| Formula | Case | Theory | Remark | Mean length of the stretching bonds [Å] |
|---|---|---|---|---|
| α-cristobalite SiO$_2$(101) with a single-silanol density of 4.9 nm⁻² | band of the Hf-S stretch of SH bonded to Hf (mixed with the torsion of SH bonded to Hf; one mode per cell) at the reacting site after the step O-HfI3* + H2S → O-HfI2(SH)* + HI (earlier: HfI4 binds at O-H and loses I as HI), 1.6 nm² supercell | PBEsol | the product may have lower forms | 2.459 |